| compound | theory | Ti-Cl bond length to the leaving ligand in the reactant [angstrom] | total Wiberg-Mayer bond index to the leaving ligand | relaxed force constant of the bond that breaks [N/m] | QTAIM charge of the leaving ligand in the reactant [e] | electronic bond dissociation energy without fragment relaxation [kJ mol⁻¹] |
|---|---|---|---|---|---|---|
| gas-phase reaction TiCpCl3 → TiCpCl2 + Cl | PBE0-D3(BJ) | 2.213 | 0.97 | 217 | -0.57 | 394 |
| gas-phase reaction TiCl3(NMe2) → TiCl2(NMe2) + Cl | PBE0-D3(BJ) | 2.204 | 0.94 | 232 | -0.59 | 437 |
| the gas-phase reaction TiCl3(OMe) → TiCl2(OMe) + Cl | PBE0-D3(BJ) | 2.189 | 0.99 | 247 | -0.57 | 426 |
| gas-phase reaction Ti(SiH3)Cl3 → Ti(SiH3)Cl2 + Cl | PBE0-D3(BJ) | 2.169 | 1.04 | 259 | -0.56 | 439 |